Simulation summary

crystal	case	functional	remark	result
Si(100)-(2×1) passivated with one Cl per dimer atom (two per dimer)	etch step (*Si)2(*SiCl)GeCl + Cl2(g) → (*Si)(*SiCl)GeCl2 + *SiCl (Cl2 breaking the Ge-Si back bond; Ge in place of the reacting Si atom), simulation cell with a 1.18 nm² cross-section parallel to the surface	r2SCAN+rVV10	-	product-state length of the new Ge-Cl bond 2.20 Å; product-state length of the new Si-Cl bond 2.12 Å
Ge(111) with a single hydrogen atom chemisorbed on each first-layer germanium atom	etch step (*Ge)3GeH + HCl(g) → (*Ge)3GeCl + H2(g) (HCl replacing H), computational cell spanning 1.25 nm² in the surface plane	r2SCAN+rVV10	-	final-state length of the newly formed Ge–Cl bond 2.20 Å
Si0.5Ge0.5(100)-(2×1), with one H on each dimer atom	reaction Ge-H* + SiH2Cl2 → Ge-Cl* + SiH3Cl, 1.22 nm² cell	r2SCAN+rVV10	one random arrangement of the alloy	Ge-Cl distance of the bond formed in the reaction, in the product geometry 2.19 Å
α-cristobalite SiO₂(101) surface with 4.9 single silanols/nm²	etch step (*O)3GeF + HCl(g) → (*O)2GeClF + *OH (HCl breaking the Ge-O back bond; Ge in place of the reacting Si atom), computational cell spanning 1.63 nm² in the surface plane	r2SCAN+rVV10	-	final-state length of the newly formed Ge–Cl bond 2.11 Å; final-state length of the newly formed O–H bond 0.97 Å
β-Si3N4(0001) with 6.0 NH2 and 6.0 NH per nm²	etch step (*N)2(*NH)GeF + HCl(g) → (*N)2GeClF···*NH2 (HCl adding across the Ge-N back bond (to *NH); Ge in place of the reacting Si atom), 1.50 nm² cell	r2SCAN+rVV10	-	final-state length of the newly formed Ge–Cl bond 2.46 Å; final-state length of the newly formed N–H bond 1.05 Å